DFT results

With HSE, we obtain for Y3Sc2Al2N7 (R-3m, no. 166) a calculated smallest direct gap of 1.892 eV. With MACE-MPA-0 (machine-learned potential), we obtain for AgScMnCl6 (P312, no. 149) (remark: without LO-TO splitting) a highest zone-center phonon frequency of 256 cm⁻¹.